Simulation summary

Calculations on ordered HgSe0.4Te0.6 (Cm) with WC (remark: doubtful: it includes the strain energy of another functional's geometry) yield a formation energy of -0.18 eV/atom. With PBE, we obtain for ordered AlAs0.5Sb0.5 (P-4m2) a formation energy of -0.32 eV/atom. Calculations on In2Ca (Fd-3m) with SCAN yield a formation energy of -0.53 eV/atom. Calculations on ZrSSe (P3m1) with PBE+D3(BJ) yield a formation energy of -1.50 eV/atom. Experiment gives InI (Cmcm) a formation enthalpy of -116.3 kJ/mol (298 K). With r2SCAN, we obtain for InI (P63/mmc) a formation energy of -0.55 eV/atom. With MACE-MPA-0 (machine-learned potential), we obtain for InB3P4 (P-43m) a formation energy of 0.05 eV/atom. Calculations on Al7Cu4Ru (Pmmm) with LDA (remark: doubtful: it includes the strain energy of another functional's geometry) yield a formation energy of -0.11 eV/atom. With MACE-MPA-0 (machine-learned potential), we obtain for TaInBa2O6 (Fm-3m) a formation energy of -2.82 eV/atom. With PBE, we obtain for GaInNSb (R3m) a formation energy of 0.16 eV/atom. With LDA, we obtain for SbNbBi2I2 (P-6m2) a formation energy of -0.05 eV/atom. Calculations on HfZrTi2Se8 (C222) with TPSS (remark: doubtful: it includes the strain energy of another functional's geometry) yield a formation energy of -1.08 eV/atom. With LDA, we obtain for monoclinic GaAlO3 (C2/m) a formation energy of -2.71 eV/atom.